Q: What does ωB97M-V/C-PCM//B3LYP-D4 give for the Si–O bond-breaking reaction between H3PO4 and the borosilicate glass model anion Si(OH)3-OB(OH)3⁻ under aqueous conditions (1 M etchant, 3 more waters treated explicitly, associative channel) (remark: this method missed its lab check)?
A: The product-complex free energy at 25 °C, referenced to the free reactants is -20.7 kJ mol⁻¹.

Q: What does ωB97X-D3(BJ) give for gaseous Ir(thd) (name: (2,2,6,6-tetramethyl-3,5-heptanedionato)iridium)?
A: The r(Ir-O) (center to ligand) is 1.913 angstrom and the angle between two Ir–O bonds is 101 degrees.

Q: What does PBE0-D3(BJ) give for the gas-phase reaction CuCl(CNMe) → CuCl + CNMe (CNMe: methyl isocyanide)?
A: The initial-state Cu-C bond length for the ligand that is lost is 1.803 angstrom, the total Mayer-Wiberg bond order to the leaving ligand is 0.59, the relaxed force constant (1/compliance constant) of the scissile bond is 244 N/m, the net Bader charge on the leaving group in the reactant is 0.07 e and the electronic bond dissociation energy without fragment relaxation is 228 kJ mol⁻¹.

Q: What does r2SCAN meta-GGA give for S on N's site in BN in F-43m (in its lowest form at each charge) (remark: not checked against measurements)?
A: The ΔV_rel (q = +1, EF = EV) is 9.4 Å3, the defect relaxation volume in charge state +1 at EF = E_CBM is 10.0 Å3, the change in formation energy per unit tensile biaxial strain in the (001) plane for charge state +1 with the Fermi level at the valence band maximum is -362 meV/% and the formation energy strain slope, uniaxial tension ∥ [110], q = +1, EF − E_VBM = 0 is -182 meV/%.

Task: estimate the HSE06 ΔSCF on r²SCAN+rVV10 geometries result for a surface N atom (bonded to 3 Ga, and to Si of the adsorbate; 0.2 Å above the adsorbate-free surface's top heavy atom) beside reacted SiMe3Cl (split into C2H6ClSi (on Ga and N) and CH3 (on Ga)) on bare, unpassivated (10-10) GaN (adsorbate coverage of 1.01 per nm²) (remark: its lab check passed, but had no case like this; other products may be lower).
Answer: N 1s binding energy (referenced to the vacuum level of the adsorbate-free surface, calibrated to one measured line) 402.48 eV and EB(N 1s) − EB(substrate N 1s) 0.69 eV

Q: What does ωB97M-V//ωB97X-D3(BJ) give for gaseous GaMe2(O2CH) (name: (formato)dimethylgallium)?
A: The weight of Ga-centered 4p orbitals in the rearranged anion's excess-electron orbital is 46 %, the weight of Ga-centered 4s orbitals in the rearranged anion's excess-electron orbital is 21 %, the weight of C-centered 2p orbitals in the rearranged anion's excess-electron orbital is 10 %, the weight of H-centered 1s orbitals in the rearranged anion's excess-electron orbital is 6 %, the part of the additional electron's orbital in the structurally rearranged anion not attributable to the isolated atoms' occupied shells is 9 % and the RMS radius of the excess-electron orbital in the rearranged anion is 2.1 angstrom.

Q: What does CCSD(T)//ωB97X-D3(BJ) give for the gas-phase dissociative ionization e⁻ + Ru(allyl)2 → Ru(allyl)⁺ + allyl + 2 e⁻ (remark: not checked against measurements; a large triples correction; a ground state's spin is unsure)?
A: The minimum energy thermochemically required for the reaction at 0 K is 9.98 eV.

Task: estimate the r2SCAN meta-GGA result for Mn at the coincidence interface of Ru(0001) with β-Si3N4(0001) (one solute atom per 1.58 nm², matched at 25:3 surface cells, rotated by 30°, Si3N4 strained by 2.6% and 2.6%) (remark: this method missed its lab check; an idealized interface, with no sites tried inside the Si3N4; includes a transfer of charge that parted faces wouldn't have).
Answer: Rice-Wang strengthening energy per solute atom (positive = strengthening, negative = embrittling), solute remaining on the Si3N4 surface -0.20 eV and change in interfacial work of separation ΔW_sep per area, solute on the Si3N4 side after fracture -0.02 J m-2

Q: What does r²SCAN + T-matrix and Boltzmann transport give for substitutional In on the Sn site in rutile stannic oxide (charge state -1, free-carrier scattering neglected, directionally averaged) (remark: this method missed its lab check on dopants that give free carriers; the defect's scattering is probably a little low)?
A: The critical defect concentration for a 10% drop in κL at 300 K is 1.7e+20 per cm³.

Task: estimate the RPBE//rev-vdW-DF2 result for Ru(0001) with adsorbed RuF (remark: the same calculation in rev-vdW-DF2 missed its lab check).
Answer: formation energy E_f with respect to solid ruthenium and gaseous HF and H2 0.26 eV

Task: estimate the HSE06 hybrid DFT result for substitutional Sn on the Mg site in tetragonal magnesium fluoride (each chemical potential set to the energy per atom of the pure element) (remark: not checked against measurements).
Answer: midgap formation energy 6.06 eV, defect charge state q (EF at midgap) 0.00 e, formation energy in the +2 charge state with the Fermi level at the valence band maximum -2.92 eV, formation energy in the +1 charge state with the Fermi level at the valence band maximum 1.56 eV, formation energy in the 0 charge state with the Fermi level at the valence band maximum 6.06 eV and formation energy in the -1 charge state with the Fermi level at the valence band maximum 15.16 eV

Q: What does rev-vdW-DF2 give for MoOCl* dissociation to MoCl* + O* on O/Mo(110) with an initial coverage of 10.7 O atoms/nm² (supercell area of 1.12 nm²) (remark: this method missed its lab check on clean surfaces' barriers; the layer rearranges into a higher form than its reference, and a lower one may exist; the layer has a lower arrangement that the search missed; the barrier may be too high, as the path starts above the reactants' lowest state; the saddle has no imaginary mode on a rigid slab)?
A: The activation energy from the adsorbed reactant is 1.17 eV.